Task: estimate the PBEsol result for a (110) slab of MnCrNb₂ (Fm3̄m, No. 225) (t_film = 8.6 Å).
Answer: surface energy σ 2.9 J/m2

Task: estimate the HSEsol result for a (101̄0) slab of TlMg₂ (P6̄2m, No. 189) (t_film = 7.0 Å) (remark: doubtful).
Answer: density of states N(E) averaged over approximately E_F ± 0.2 eV 0.219 states/eV per atom

Task: estimate the WC result for a sheet of CuC4N2H4Cl2.
Answer: electron affinity χ 4.9 eV

Task: estimate the r2SCAN result for Tl2GeF6 (Fm-3m).
Answer: cell parameter a 8.498 Å

Q: What does DD-r²SCANH give for K at the Rb position in cubic F₆InLiRb₂ (Fm3̄m) (1 out of 8)?
A: The computed largest energy gap near the Fermi level is 11.32 eV and the computed HOMO-LUMO gap is 11.32 eV.

Q: What does PBEsol give for a Ti-for-Nb substitution (TiNb) (site 1 of 2) in Ni₅Nb₃Sb₅ (P1, No. 1) (sublattice concentration 1/6)?
A: The ΔE_sub is -0.5 eV.

Q: What does HSE06 give for the (111) surface of Cu2P (Fm-3m) (15.6 Å film)?
A: The density of states N(E) averaged over approximately E_F ± 0.2 eV is 0.331 states/eV per atom.

Task: estimate the rVV10 result for a sheet of ZrTiI4 (Cm) (3 layers) (remark: doubtful).
Answer: ionisation energy 4.1 eV

Q: What does PBEsol give for Co₅V (C2/m, No. 12) (remark: doubtful)?
A: The average volume per atom is 10 Å³ per atom.

Task: estimate the HSE06 result for a (101) slab of AlNi₂Ti₂ (P4/mbm, No. 127) (t_film = 9.6 Å).
Answer: density of states N(E) averaged over approximately E_F ± 0.2 eV 0.448 states/eV per atom

Task: estimate the r2SCAN result for Mo2CoNiSi2 (R3m).
Answer: E_f -0.1 eV atom⁻¹

Task: estimate the r2SCAN result for a Sn-for-In substitution (SnIn) in In₃Au₃Sb (R3̄, No. 148) (sublattice concentration 1/12).
Answer: density of states N(E) averaged over approximately E_F ± 0.4 eV 0.355 states/eV per atom

Q: What does r2SCAN give for a Lu-for-Y substitution (LuY) in In₃Sc₃Y₂N₈ (C2/m, No. 12) (sublattice concentration 1/4)?
A: The ΔE_sub is -0.3 eV.

Q: What does optPBE-vdW give for TiCoSn (Pnma)?
A: The density of states N(E) averaged over approximately E_F ± 0.4 eV is 0.606 states/eV per atom.

Task: estimate the r2SCAN result for RhRuLa₂Ge₄ (Pm, No. 6).
Answer: average volume per atom 20 Å³ per atom

Task: estimate the rVV10 result for a sheet of CeH2P2O6 (P-3m1) (2 layers).
Answer: ionisation energy 6.7 eV

Task: estimate the HSE06 result for the neutral B interstitial (Bᵢ) in Pt₄Zr₃Si₄ (Immm, No. 71) (33-atom simulation cell).
Answer: density of states N(E) averaged over approximately E_F ± 0.4 eV 0.252 states/eV per atom

Q: What does r²SCAN+rVV10 give for Sr substituting for K in KFeF3 (Pm-3m) (1 in 8) (remark: doubtful: the cells may be in different spin or electronic states, so their differences needn't come from the stated change)?
A: The density of states N(E) averaged over approximately E_F ± 0.4 eV is 0.276 states/eV per atom.

Q: What does r²SCAN+D3(BJ) give for an ultrathin sheet of InSbSe (Pm, No. 6) (1-layer)?
A: The cleaving energy is 0.3 J/m2.

Q: What does BEEF-vdW give for the neutral K interstitial (Kᵢ) in Cu₃AsS₄ (P4̄3m, No. 215) (32-atom supercell, referenced to the pure elements) (remark: doubtful: it includes the strain energy of another functional's geometry)?
A: The formation enthalpy is 2.0 eV.

Task: estimate the PBEsol result for Nb₂ZnSr₃O₉ (P3̄m1, No. 164).
Answer: average volume per atom 13 Å³ per atom

Task: estimate the PBEsol result for a (101̄0) slab of Fe₃Zr₂Si (P6₃/mmc, No. 194) (t_film = 4.3 Å).
Answer: WF 3.7 eV

Q: What does r2SCAN give for a (112̄0) slab of Al₃InN₄ (R3m, No. 160) (t_film = 4.8 Å)?
A: The electron affinity χ is 3.9 eV.

Task: estimate the r2SCAN result for Al₄CaBaSe₄Te₄ (C222, No. 21).
Answer: E_f -1.2 eV atom⁻¹